{"compound": "Al(111) (clean surface)", "system": "surface Al atom (bonded to 9 Al, and to O of the adsorbate; level with the adsorbate-free surface's top heavy atom; one of 3 alike) beside intact adsorbed OH, adsorbate coverage of 0.91 per nm²", "method": "r2SCAN+rVV10", "shortest Al–Al bond length [Å]": 2.74, "maximum Al–Al bond length [Å]": 2.99, "surface–adsorbate Al–O bond length [Å]": 2.03}